Calculated properties

Formula  Theory  Interface energy [J/m²]
MoB on InP(001)  r2SCAN  1.52